zircon-type hafnium orthosilicate, aluminum at the silicon position paired with phosphorus at the silicon position (Al_Si–P_Si), in its lowest form at each charge by DFT (r2SCAN) (remark: not checked against measurements) → algebraically smallest eigenvalue of Pij, the elastic dipole tensor, in the 0 charge state (positive if the crystal expands) 3.5 eV, intermediate eigenvalue of the elastic dipole tensor in charge state 0 (positive for lattice expansion) 3.6 eV, highest principal component of the elastic dipole tensor, P_max (charge state 0, positive for expansion of the host) 6.1 eV
ZnO (zinc(II) oxide), silver at the zinc position paired with nitrogen at the oxygen position (Ag_Zn–N_O), in its lowest form at each charge by DD-r2SCAN (remark: not checked against measurements) → lowest principal value of the force dipole tensor at defect charge q = +2, Fermi level at the top of the valence band (positive when it dilates the crystal) 19.4 eV, middle eigenvalue of the elastic dipole tensor, charge state +2, EF at the valence band maximum (positive for lattice expansion) 24.2 eV, elastic dipole tensor, max. principal value (q = +2, EF at VBM, > 0 for expansion) 26.5 eV
Si (silicon), substitutional gold dopant paired with sodium in an interstitial position (Au_Si–Na_i), in its lowest form at each charge by hybrid DFT (HSE06) (remark: the spin is unsure) → algebraically smallest eigenvalue of Pij, the elastic dipole tensor, in the 0 charge state (positive if the crystal expands) 0.4 eV, intermediate eigenvalue of the elastic dipole tensor in charge state 0 (positive for lattice expansion) 13.8 eV, highest principal component of the elastic dipole tensor, P_max (charge state 0, positive for expansion of the host) 15.0 eV
GaN (gallium(III) nitride), tin at the gallium position paired with a nitrogen self-interstitial (Sn_Ga–N_i), in its lowest form at each charge by DFT (r2SCAN) (remark: the pair may not be bound; not checked against measurements) → lowest principal value of the force dipole tensor at defect charge q = +2, Fermi level at the top of the valence band (positive when it dilates the crystal) 17.1 eV, middle eigenvalue of the elastic dipole tensor, charge state +2, EF at the valence band maximum (positive for lattice expansion) 25.6 eV, elastic dipole tensor, max. principal value (q = +2, EF at VBM, > 0 for expansion) 33.6 eV
beta-Si3N4 [P63/m], Mg on Si's site next to interstitial H, in its lowest form at each charge by DFT (r2SCAN) (remark: not checked against measurements) → lowest principal value of the force dipole tensor at defect charge q = -1, Fermi level at the top of the valence band (positive when it dilates the crystal) 12.2 eV, middle eigenvalue of the elastic dipole tensor, charge state -1, EF at the valence band maximum (positive for lattice expansion) 19.1 eV, elastic dipole tensor, max. principal value (q = -1, EF at VBM, > 0 for expansion) 20.8 eV
monoclinic hafnium dioxide, indium at the hafnium position paired with copper in an interstitial position (In_Hf–Cu_i), in its lowest form at each charge by DFT (r2SCAN) (remark: the supercell may bias an open shell's anisotropy; not checked against measurements) → lowest principal value of the force dipole tensor at defect charge q = +1, Fermi level at the top of the valence band (positive when it dilates the crystal) 6.0 eV, middle eigenvalue of the elastic dipole tensor, charge state +1, EF at the valence band maximum (positive for lattice expansion) 11.5 eV, elastic dipole tensor, max. principal value (q = +1, EF at VBM, > 0 for expansion) 15.4 eV
α-quartz silicon dioxide, hafnium at the silicon position paired with sulfur at the oxygen position (Hf_Si–S_O), in its lowest form at each charge by DD-r2SCAN (remark: the supercell may bias an open shell's anisotropy; not checked against measurements) → lowest principal value of the force dipole tensor at defect charge q = +1, Fermi level at the top of the valence band (positive when it dilates the crystal) -1.5 eV, middle eigenvalue of the elastic dipole tensor, charge state +1, EF at the valence band maximum (positive for lattice expansion) 4.6 eV, elastic dipole tensor, max. principal value (q = +1, EF at VBM, > 0 for expansion) 15.0 eV
sapphire (aluminium oxide), yttrium at the aluminum position paired with an oxygen self-interstitial (Y_Al–O_i), in its lowest form at each charge by DD-r2SCAN (remark: the supercell may bias an open shell's anisotropy; not checked against measurements) → lowest principal value of the force dipole tensor at defect charge q = +1, Fermi level at the top of the valence band (positive when it dilates the crystal) 30.4 eV, middle eigenvalue of the elastic dipole tensor, charge state +1, EF at the valence band maximum (positive for lattice expansion) 35.1 eV, elastic dipole tensor, max. principal value (q = +1, EF at VBM, > 0 for expansion) 46.6 eV
cubic yttrium(III) oxide, germanium at the yttrium position paired with germanium at the yttrium position (Ge_Y–Ge_Y), in its lowest form at each charge by DFT (r2SCAN) (remark: not checked against measurements) → lowest principal value of the force dipole tensor at defect charge q = -2, Fermi level at the top of the valence band (positive when it dilates the crystal) 3.1 eV, middle eigenvalue of the elastic dipole tensor, charge state -2, EF at the valence band maximum (positive for lattice expansion) 7.8 eV, elastic dipole tensor, max. principal value (q = -2, EF at VBM, > 0 for expansion) 14.1 eV
zinc-blende silicon carbide, carbon-on-silicon antisite paired with a carbon-on-silicon antisite (C_Si–C_Si), in its lowest form at each charge by DD-r2SCAN (remark: not checked against measurements) → lowest principal value of the force dipole tensor at defect charge q = +1, Fermi level at the top of the valence band (positive when it dilates the crystal) -29.3 eV, middle eigenvalue of the elastic dipole tensor, charge state +1, EF at the valence band maximum (positive for lattice expansion) -28.4 eV, elastic dipole tensor, max. principal value (q = +1, EF at VBM, > 0 for expansion) -10.2 eV
cubic indium sesquioxide, zinc at the indium position paired with a vacant indium site (Zn_In–Va_In), in its lowest form at each charge by DFT (r2SCAN) (remark: the supercell may bias an open shell's anisotropy; not checked against measurements) → lowest principal value of the force dipole tensor at defect charge q = -1, Fermi level at the top of the valence band (positive when it dilates the crystal) -8.5 eV, middle eigenvalue of the elastic dipole tensor, charge state -1, EF at the valence band maximum (positive for lattice expansion) -1.0 eV, elastic dipole tensor, max. principal value (q = -1, EF at VBM, > 0 for expansion) 1.2 eV
cubic scandium(III) oxide [Ia-3], zirconium at the scandium position paired with hydrogen in an interstitial position (Zr_Sc–H_i), in its lowest form at each charge by DD-r2SCAN (remark: the pair may not be bound; not checked against measurements) → lowest principal value of the force dipole tensor at defect charge q = -2, Fermi level at the top of the valence band (positive when it dilates the crystal) 9.9 eV, middle eigenvalue of the elastic dipole tensor, charge state -2, EF at the valence band maximum (positive for lattice expansion) 11.9 eV, elastic dipole tensor, max. principal value (q = -2, EF at VBM, > 0 for expansion) 14.3 eV
ZrSiO4 (zirconium orthosilicate) [I4_1/amd], fluorine at the oxygen position paired with a vacant zirconium site (F_O–Va_Zr), in its lowest form at each charge by hybrid DFT (HSE06) (remark: not checked against measurements) → lowest principal value of the force dipole tensor at defect charge q = -1, Fermi level at the top of the valence band (positive when it dilates the crystal) -0.1 eV, middle eigenvalue of the elastic dipole tensor, charge state -1, EF at the valence band maximum (positive for lattice expansion) 10.0 eV, elastic dipole tensor, max. principal value (q = -1, EF at VBM, > 0 for expansion) 16.6 eV
monoclinic gallia, iron at the gallium position paired with magnesium at the gallium position (Fe_Ga–Mg_Ga), in its lowest form at each charge by DFT (r2SCAN) (remark: the supercell may bias an open shell's anisotropy; not checked against measurements) → algebraically smallest eigenvalue of Pij, the elastic dipole tensor, in the 0 charge state (positive if the crystal expands) -0.6 eV, intermediate eigenvalue of the elastic dipole tensor in charge state 0 (positive for lattice expansion) 1.2 eV, highest principal component of the elastic dipole tensor, P_max (charge state 0, positive for expansion of the host) 4.3 eV
AlN (aluminum nitride), hafnium at the aluminum position paired with yttrium at the aluminum position (Hf_Al–Y_Al), in its lowest form at each charge by DFT (r2SCAN) (remark: not checked against measurements) → algebraically smallest eigenvalue of Pij, the elastic dipole tensor, in the 0 charge state (positive if the crystal expands) 25.9 eV, intermediate eigenvalue of the elastic dipole tensor in charge state 0 (positive for lattice expansion) 30.2 eV, highest principal component of the elastic dipole tensor, P_max (charge state 0, positive for expansion of the host) 32.2 eV
Ni [Fm-3m], In on Ni's site next to a vacancy of Ni, in the lowest form on its migration path by DFT (PBEsol) (remark: the same calculation in RPBE missed its lab check) → minimum principal component of the elastic dipole tensor (positive = expansive) 3.0 eV, middle principal value of the elastic dipole tensor Pij (positive = expands the crystal) 7.2 eV, P1 (elastic dipole principal values ordered P1 ≥ P2 ≥ P3, positive for dilatation of the crystal) 8.5 eV
GaSb (gallium antimonide), chromium at the gallium position (Cr_Ga), in its lowest form at each charge by DFT (r2SCAN) (remark: not checked against measurements) → algebraically smallest eigenvalue of Pij, the elastic dipole tensor, in the 0 charge state (positive if the crystal expands) -1.9 eV, intermediate eigenvalue of the elastic dipole tensor in charge state 0 (positive for lattice expansion) -1.1 eV, highest principal component of the elastic dipole tensor, P_max (charge state 0, positive for expansion of the host) 4.7 eV
bromellite (beryllia), boron at the beryllium position paired with boron at the beryllium position (B_Be–B_Be), in its lowest form at each charge by DD-r2SCAN (remark: the pair may not be bound; not checked against measurements) → lowest principal value of the force dipole tensor at defect charge q = +2, Fermi level at the top of the valence band (positive when it dilates the crystal) -9.5 eV, middle eigenvalue of the elastic dipole tensor, charge state +2, EF at the valence band maximum (positive for lattice expansion) -9.3 eV, elastic dipole tensor, max. principal value (q = +2, EF at VBM, > 0 for expansion) 2.5 eV
baddeleyite (zirconium oxide), strontium at the zirconium position paired with fluorine in an interstitial position (Sr_Zr–F_i), in its lowest form at each charge by DD-r2SCAN (remark: not checked against measurements) → lowest principal value of the force dipole tensor at defect charge q = -3, Fermi level at the top of the valence band (positive when it dilates the crystal) 17.8 eV, middle eigenvalue of the elastic dipole tensor, charge state -3, EF at the valence band maximum (positive for lattice expansion) 18.7 eV, elastic dipole tensor, max. principal value (q = -3, EF at VBM, > 0 for expansion) 29.8 eV
Si2N2O [Cmc21], B on Si's site next to a vacancy of N, in its lowest form at each charge by DD-r2SCAN (remark: the pair may not be bound; not checked against measurements) → lowest principal value of the force dipole tensor at defect charge q = -2, Fermi level at the top of the valence band (positive when it dilates the crystal) -5.6 eV, middle eigenvalue of the elastic dipole tensor, charge state -2, EF at the valence band maximum (positive for lattice expansion) 6.9 eV, elastic dipole tensor, max. principal value (q = -2, EF at VBM, > 0 for expansion) 11.8 eV
MgO [Fm-3m], Na on Mg's site next to Ti on Mg's site, in its lowest form at each charge by DD-r2SCAN (remark: not checked against measurements) → lowest principal value of the force dipole tensor at defect charge q = +1, Fermi level at the top of the valence band (positive when it dilates the crystal) 4.5 eV, middle eigenvalue of the elastic dipole tensor, charge state +1, EF at the valence band maximum (positive for lattice expansion) 6.5 eV, elastic dipole tensor, max. principal value (q = +1, EF at VBM, > 0 for expansion) 6.7 eV
α-quartz germanium oxide, iron in an interstitial position (Fe_i), in the lowest form on its migration path by DFT (r2SCAN) (remark: a rival form or path lies close; the supercell may bias an open shell's anisotropy; not checked against measurements) → lowest principal value of the force dipole tensor at defect charge q = +2, Fermi level at the top of the valence band (positive when it dilates the crystal) -1.8 eV, middle eigenvalue of the elastic dipole tensor, charge state +2, EF at the valence band maximum (positive for lattice expansion) 2.2 eV, elastic dipole tensor, max. principal value (q = +2, EF at VBM, > 0 for expansion) 3.0 eV
GaP (gallium(III) phosphide), boron in an interstitial position (B_i), in the lowest form on its migration path by DFT (r2SCAN) (remark: a rival form or path lies close; not checked against measurements) → lowest principal value of the force dipole tensor at defect charge q = -1, Fermi level at the top of the valence band (positive when it dilates the crystal) -2.2 eV, middle eigenvalue of the elastic dipole tensor, charge state -1, EF at the valence band maximum (positive for lattice expansion) 1.5 eV, elastic dipole tensor, max. principal value (q = -1, EF at VBM, > 0 for expansion) 18.4 eV
ordered Hf0.5Zr0.5O2 [Pc], fluorine at the oxygen position paired with yttrium at the zirconium position (F_O–Y_Zr), an ordered alloy, in its lowest form at each charge by DFT (r2SCAN) (remark: not checked against measurements) → lowest principal value of the force dipole tensor at defect charge q = -2, Fermi level at the top of the valence band (positive when it dilates the crystal) 5.7 eV, middle eigenvalue of the elastic dipole tensor, charge state -2, EF at the valence band maximum (positive for lattice expansion) 14.5 eV, elastic dipole tensor, max. principal value (q = -2, EF at VBM, > 0 for expansion) 21.9 eV